DFT results

Ba2BiNbO6 in R-3 by r2SCAN meta-GGA -> lowest optical phonon at the zone centre (negative if imaginary) 22.74 cm⁻¹, mean electronic relative permittivity 5.465, long-wavelength refractive index (mean over directions) 2.338, birefringence (extraordinary less ordinary index) -0.019
Li2InAlSe2S2 in C2 by HSE06 hybrid DFT -> highest zone-centre vibration of the computed cell 445.4 cm⁻¹, energy of mixing from Li2InAlSe4 and Li2InAlS4 in the I-42m structure 2.671 meV/atom
Sn3GeSi in R3m by r2SCAN meta-GGA -> lowest optical phonon at the zone centre (negative if imaginary) 31.29 cm⁻¹
SrAg2Ga2 in I4/mmm by HSE12s -> lowest optical phonon at the zone centre (negative if imaginary) 31.54 cm⁻¹
C2H3AgClN in P21/m by r²SCAN+D3(BJ) -> lowest optical phonon at the zone centre (negative if imaginary) 22.61 cm⁻¹
Rh2InSn in P4/mmm by HSE06 hybrid DFT (remark: doubtful) -> mean Fermi velocity 6.749 10⁵ m/s
Ba2GaNbO6 in Fm-3m by MS1 -> formation energy -2.80 eV/atom
hawleyite (cadmium sulphide), -1% uniaxial strain along [001] by PBEsol on HSE06 bands + spin-orbit coupling -> electron mobility at 300 K (mean over directions) 413.8 cm²/(V s), electron mobility at 300 K (along the stress) 411.2 cm²/(V s), electron mobility at 300 K (across the stress, on average) 415.1 cm²/(V s), hole mobility at 300 K (mean over directions) 31.42 cm²/(V s), hole mobility at 300 K (along the stress) 33.91 cm²/(V s), hole mobility at 300 K (across the stress, on average) 30.18 cm²/(V s) [measured: unstrained CdS (sphalerite, F-43m): electron mobility 20 cm²/(V s); unstrained CdS (wurtzite, P63mc): hole mobility 50 cm²/(V s) (300 K)]
PbZnSSe in P63mc, at 1 GPa by DFT-LDA -> volume 23.6 Å³/atom
Mg2CdZnSe4 in P3m1 by HSE06 hybrid DFT -> theoretical band gap 2.35 eV
MgCdHg2S4 in Cm by MACE-MPA-0 (machine-learned potential) -> formation energy -0.58 eV/atom
TaV2SiC4 in P3m1, at 4.5 GPa by HSE12s -> density of states within about 0.2 eV of the Fermi level 0.159 states/eV per atom
SrBi2HfO6 in R3, at 6 GPa by HSE12 -> theoretical band gap 4.55 eV
tungsten monosulfide in P-6m2 by DFT (PBEsol) -> lowest optical phonon at the zone centre (negative if imaginary) 287.2 cm⁻¹
MnOs2Al3 in Cmmm, on the lattice of MnFe2Al3 by HSE06 hybrid DFT -> density of states within about 0.4 eV of the Fermi level 0.362 states/eV per atom, largest spin moment on one atom 3.749 μB
Ca3Zn2Ga in P4/mmm, +1% biaxial strain in the (100) plane by DFT-LDA -> theoretical band gap 0.00 eV
Li2MgCdAs2 in P-4m2 by revPBE0 -> theoretical smallest direct gap 2.342 eV
MnRuPdAl in F-43m by DFT (PBEsol) (remark: not the ground state) -> elastic constant C12 155.2 GPa, elastic constant C44 123.7 GPa, largest spin moment on one atom 3.408 μB, Poisson's ratio (Hill average) 0.291, longitudinal speed of sound in a polycrystal 6.089 km/s, transverse speed of sound in a polycrystal 3.305 km/s
Ga3AlAsP3 in Pm by HSE06 hybrid DFT -> formation energy -0.55 eV/atom
BiSO in I4/mmm by r²SCAN+D4 -> formation energy -0.95 eV/atom
Ni3AgN in Pm-3m, +3% biaxial strain in the (001) plane by r²SCAN+rVV10 -> density of states within about 0.2 eV of the Fermi level 0.712 states/eV per atom, spin polarisation near the Fermi level -54.27 %, largest spin moment on one atom 0.450 μB
HfTiN2 in R-3m by WC -> density of states within about 0.4 eV of the Fermi level 0.392 states/eV per atom
Au2AlGaS4 in I-4 by AM05 (remark: without LO-TO splitting) -> highest zone-center phonon 425 cm-1
delafossite AgAlO2 in R-3m, +0.8% biaxial strain in the (10-10) plane by HSE06 hybrid DFT -> energy relative to the unstrained cell 1.861 meV/atom, mean in-plane stress, positive in tension 3.326 GPa
Ba4P2O in Cmce, -1% biaxial strain in the (001) plane by r2SCAN meta-GGA -> energy relative to the unstrained cell 1.219 meV/atom, mean in-plane stress, positive in tension -0.617 GPa
BaSr3Hf4O12 in P4/mmm by MVS (remark: doubtful) -> hole mass (harmonic mean over directions) 1.413 m_e
IGZO in Imma by DFT (PBEsol) -> lowest optical phonon at the zone centre (negative if imaginary) 86.69 cm⁻¹, mean lattice thermal conductivity at 300 K 13.44 W/(m K), mean lattice thermal conductivity at 300 K with a single isotope of each element 13.55 W/(m K)
GaAlS3 in R32 by DFT-LDA -> volume 17.2 Å³/atom
TiVGe in P4/nmm, +2.4% shear strain between [001] and [110] by DFT (PBEsol) -> density of states within about 0.2 eV of the Fermi level 0.542 states/eV per atom, Drude plasma energy (mean over directions) 3.780 eV, resistivity times mean free path, ρλ (mean over directions) 13.51 10⁻¹⁶ Ω m², energy relative to the unstrained cell 2.419 meV/atom, shear stress 2.195 GPa
TiNbIr6 in P4/mmm by PET-MAD-S 1.6 (machine-learned potential) -> volume 14.6 Å³/atom
Cd2AgZn in Pm by PET-OMAD-S (machine-learned potential) -> lowest optical phonon at the zone centre (negative if imaginary) 46.97 cm⁻¹
CsVOBr3Cl in P1 by HSE06 hybrid DFT -> theoretical band gap 2.09 eV